Simulation summary

1. Na3AuSe2 (space group R-3c, rhombohedral): evGW@r2SCAN theoretical lowest direct bandgap 4.578 eV
2. Ba2Mg3Si (space group R-3m, rhombohedral): SevenNet-0 (machine-learned potential) (remark: without LO-TO splitting) highest Γ-point phonon frequency 196 cm⁻¹